| formula | case | theory | remark | result |
|---|---|---|---|---|
| Ga vacancy near the interface of a SiO2 layer on a GaN(1-100) substrate | interface 1, 6.3 Å into GaN, 4×N coordination | HSE06 | one site in one model; the defect moves or rebonds away from this site; this method missed its lab check; includes rebonding | optical (vertical) defect level for charge +4 → +3, referenced to the valence band edge of GaN 1.14 eV; E_relax after vertical transition (+4 → +3) 1.14 eV; optical (vertical) defect level for charge +3 → +4, referenced to the valence band edge of GaN -0.69 eV; E_relax after vertical transition (+3 → +4) 0.69 eV; mass-weighted structural difference between the equilibrium geometries in charge states +4 and +3 7.5 amu^½ Å |
| a Ga vacancy near the interface of pseudomorphic Al0.5Ga0.5N on GaN(0001) | 1.0 Å into the Al0.5Ga0.5N from interface 2, the N face, (000-1), of GaN against Al0.5Ga0.5N, at a site bonded to 4 N | HSE06 | one site in one model; this method missed its lab check | optical (vertical) defect level for charge -2 → -3, referenced to the valence band edge of GaN 2.85 eV; E_relax after vertical transition (-2 → -3) 0.77 eV; optical (vertical) defect level for charge -3 → -2, referenced to the valence band edge of GaN 1.50 eV; E_relax after vertical transition (-3 → -2) 0.57 eV; mass-weighted structural difference between the equilibrium geometries in charge states -2 and -3 1.5 amu^½ Å |